Computed values

| formula | space group | case | method | remark | result |
|---|---|---|---|---|---|
| amorphous layers of HfO<sub>2</sub> and SiO<sub>2</sub> between TiN(001) contacts with 1.7 × 10¹⁴ cm⁻² of additional oxygen | - | Ti atom (bonded to 6 N at 2.05 to 2.13 Å; 3.1 Å from the defect's centre; 2.1 Å into the electrode from the electrode's outer plane against the amorphous HfO2) at interstitial H (1.0 Å outside the electrode's outer plane against the amorphous HfO2) in a stack | r2SCAN ΔSCF | atoms' shifts narrowly missed their lab check; one small model of the interface; the stack has a lower, rebuilt form | Ti 2p core-level shift relative to the same atom in the defect-free structure 0.08 eV |
| tetragonal Al<sub>2</sub>Cu | I4/mcm | brittle cleavage parallel to the (100) crystallographic plane, C16, cut sharing the atoms of one plane between the two halves, Al outermost on each | PBEsol on rescaled r2SCAN geometries | not checked against measurements | work of cleavage into two relaxed (1×1) surfaces 3.11 J m-2 |
| aniline adsorbed on bare tetragonal SrTiO3(001), SrO-ended | - | molecular adsorption, coverage 0.83 nm⁻² | r2SCAN+rVV10 | the real surface's reconstruction is left out | shortest C-Sr bond length between adsorbate and surface 3.00 Å; shortest N-Sr bond length between adsorbate and surface 2.89 Å; shortest hydrogen bond donated by the adsorbate's N-H group, H···O distance 1.62 Å; largest change in N-H bond length on adsorption 0.063 Å |
| surface reaction HCOOH* → HCO* + OH* on the (111) facet of Ir precovered with 3.1 acac nm⁻² | - | 1.61 nm² cell, acac: acetylacetonate | optB88-vdW//rev-vdW-DF2 | the same calculation in rev-vdW-DF2 missed its lab check on clean surfaces' barriers; the layer has a lower arrangement that the search missed; counts from the reactant's rearranged layer; the top may be too high, as its layer is in a higher form than the reactant's; the search may have missed a lower arrangement of the layer; any barrier to entering the layer is left out | E<sub>a</sub>,app (from the gas-phase reactant) 0.24 eV |
| indium gallium oxide (amorphous, 3 In per 1 Ga) | - | O atom (bonded to 3 In; 3.54 Å from the defect) at an O vacancy holding one H (charge -1; as H on metal; the missing O was bonded to 3 In and 1 Ga; nearest metals Ga at 1.7 Å, In at 1.9 Å, In at 2.4 Å, In at 2.5 Å and In at 3.6 Å) | LAK on r2SCAN geometries | such values missed their lab check; a learned potential made the glass; it may ionize in a larger cell; metals trap two of the electrons, and in HSE06 such forms are almost never as stable as charge +1 | ¹⁷O C_Q 5.21 MHz |
| amorphous In-Ga-Zn oxide (In:Ga:Zn = 4:1:1) | - | O atom (bonded to 2 In and 1 Ga; 3.97 Å from the defect) at an O vacancy (charge +2; the missing O was bonded to 2 In and 1 Ga; nearest metals In at 2.0 Å, Ga at 2.1 Å, In at 2.7 Å, Zn at 3.1 Å and Ga at 3.1 Å) | HSE06 on r2SCAN geometries | such values missed their lab check; a learned potential made the glass | ¹⁷O C_Q 4.69 MHz |
| CH3OH adsorbed on Rh(211) precovered with 5.6 Cl per nm² | - | 1.07 nm² cell | rev-vdW-DF2 | - | minimum adsorbate–surface O–Rh distance 2.22 Å; maximum C-H bond length within the adsorbate 1.10 Å; intra-adsorbate C–O bond length 1.45 Å; intra-adsorbate O–H bond length 0.98 Å |
| copper (111) (clean starting surface, added oxygen coverage 4.6 nm⁻²) | - | recoil ejection of Cu from the surface, θ = 0° kick along the outward normal to Cu, anchored by 9 Cu-Cu and 1 Cu-O bonds, 1.10 Å below the highest atom, 0.66 nm² cell, 0 K | r2SCAN+rVV10 on r2SCAN geometries | the same calculation in r2SCAN missed its lab check on differences between elements' cohesive energies | neutral Cu removal energy at frozen geometry 5.46 eV |